When Ce-doped t-Hf0.5Zr0.5O2 (P42/nmc, 6.25% Ce on cation sites) (in-plane cell vectors of the polar phase's (111) plane scaled by -2% biaxial strain, own orientation of lowest energy, one special quasi-random Hf15Zr15Ce2O64 cell) is calculated with PBEsol (remark: the same calculation in r2SCAN+rVV10 missed its lab check; the tetragonal cell is distorted, and is tetragonal only on average), the average low-frequency dielectric constant at constant strain is 26.9, the static κ normal to the film at fixed strain, fourfold axis about 55° off the film normal is 24.6, the minimum principal static dielectric constant (clamped, constant strain) is 18.1, the intermediate principal component of the static permittivity tensor (clamped) is 29.2 and the largest principal static dielectric constant at fixed strain is 33.3.